DFT results

Q: What does HSE06-D3(BJ)//r2SCAN+rVV10 give for the reaction O-[C3H9Si]* + TiI4 → O-TiI3* + [C3H9Si]I at a full inhibitor layer of (dimethylamino)trimethylsilane (bound by SiMe3(NMe2) + H* → SiC3H9* + C2H7N; 0.7 per nm²) on methylated amorphous SiO2 (a model of SiOCH), with 2.8 Si-CH3 and 1.4 OH per nm² (1.45 nm² cell) (remark: not checked against measurements; one patch of a glass that a learned potential made; the slab may have a lower form)?
A: The transition-state energy (relative to the separated reactants) is 1.28 eV, the activation barrier (from the adsorbed state) is 2.23 eV, the reaction energy (from the separated reactants to the adsorbed products) is -0.89 eV and the reaction energy (from the separated reactants to the separated products) is -0.26 eV.

Task: estimate the HSE06-D3(BJ)//r2SCAN+rVV10 result for the reaction [C6H6N]* + GaCl3 → Cl* + [C6H6N]GaCl2 at a full inhibitor layer of aniline (bound by aniline + OH* → C6H6N* + H2O; 4.2 per nm²), less one molecule per cell, on amorphous HfO$_2$ surface bearing 6.7 OH groups per nm² (surface cell area 1.19 nm²) (remark: not checked against measurements; from a constrained structure, not a true saddle; one patch of a glass that a learned potential made).
Answer: transition-state energy (relative to the separated reactants) -0.58 eV and activation barrier (from the adsorbed state) 0.64 eV

Task: estimate the optB88-vdW//r2SCAN+rVV10 result for the reaction MoO2(acac)2 → C10H13MoO6* + H* (by C-H scission, on the surface's metal atoms; MoO2(acac)2 = bis(acetylacetonato)dioxomolybdenum) at a full inhibitor layer of aniline (bound by aniline → C6H6N* + ½ H2; 4.5 per nm²) on bare TiN(100) slab (surface cell area 1.78 nm²) (remark: not checked against measurements; from a constrained structure, not a true saddle; its electronic state is in doubt).
Answer: transition-state energy (relative to the separated reactants) 2.68 eV, activation barrier (from the adsorbed state) 3.54 eV and shift of the transition-state energy by the inhibitor (inhibited less uninhibited surface, each at its best site) 6.51 eV

Q: What does r2SCAN+rVV10 give for the reaction HfCp(NMe2)3 → Hf(C5H5)(NMe2)2* + NMe2* (HfCp(NMe2)3 = (cyclopentadienyl)tris(dimethylamido)hafnium) at a full inhibitor layer of butanethiol (bound by BuSH → C4H9S* + ½ H2; 6.1 per nm²), less one molecule per cell, on bare tungsten(110) (surface cell area 1.48 nm²) (remark: not checked against measurements; from a constrained structure, not a true saddle; the reference layer relaxed to a lower form)?
A: The transition-state energy (relative to the separated reactants) is 5.37 eV, the activation barrier (from the adsorbed state) is 6.01 eV and the shift of the transition-state energy by the inhibitor (inhibited less uninhibited surface, each at its best site) is 8.34 eV.

Task: estimate the optB88-vdW//r2SCAN+rVV10 result for the reaction [C5H8N]* + Hf(NMe2)4 → NMe2* + [C5H8N]Hf(NMe2)3* (Hf(NMe2)4 = tetrakis(dimethylamido)hafnium) at a full inhibitor layer of pentanenitrile (bound by BuCN → C5H8N* + ½ H2; 2.5 per nm²) on bare Ru(0001) (1.57 nm² cell) (remark: not checked against measurements; a structure isn't fully relaxed; from a constrained structure, not a true saddle).
Answer: transition-state energy (relative to the separated reactants) 1.19 eV and activation barrier (from the adsorbed state) 2.19 eV

Q: What does rev-vdW-DF2//r2SCAN+rVV10 give for the reaction [C4H3S]* + HfCp(NMe2)3 → NMe2* + [C4H3S]Hf(C5H5)(NMe2)2* (HfCp(NMe2)3 = (cyclopentadienyl)tris(dimethylamido)hafnium) at a full inhibitor layer of thiophene (bound by thiophene → C4H3S* + ½ H2; 4.7 per nm²) on bare copper(111) (surface cell area 1.48 nm²) (remark: not checked against measurements; a structure isn't fully relaxed; from a constrained structure, not a true saddle)?
A: The transition-state energy (relative to the separated reactants) is 3.41 eV and the activation barrier (from the adsorbed state) is 3.96 eV.

Task: estimate the HSE06-D3(BJ)//r2SCAN+rVV10 result for the reaction O-H* + MoCl5 → O-MoCl4* + HCl at a full inhibitor layer of octylphosphonic acid (bound by OctPO3H2 → OctPO3H2*; 4.5 per nm²) on amorphous Al2O3 with 7.2 OH per nm² (1.11 nm² cell) (remark: not checked against measurements; from a constrained structure, not a true saddle; one patch of a glass that a learned potential made; the reference layer relaxed to a lower form; the slab has a lower form).
Answer: transition-state energy (relative to the separated reactants) 4.77 eV, activation barrier (from the adsorbed state) 5.38 eV and shift of the transition-state energy by the inhibitor (inhibited less uninhibited surface, each at its best site) 6.21 eV